First-principles data

crystal  case  method  calculated thin-slab bandgap (before the etch step, surface states included) [eV]  position of the slab's highest filled level prior to reaction, with the vacuum level set to zero [eV]  lowest unoccupied orbital energy of the initial slab on the absolute vacuum scale [eV]
hydroxylated α-Al2O3(1-102) (4.1 nm⁻² terminal OH, 4.1 nm⁻² bridging OH)  etch step *Al + *OH + HCl(g) + H2O(g) → *Al-Cl + H2O(g) + H2O(g) (HCl turning OH into H2O, with H2O as the proton's relay), 1.22 nm² surface cell  HSE06-D3(BJ)//r2SCAN+rVV10  6.15  -7.38  -1.23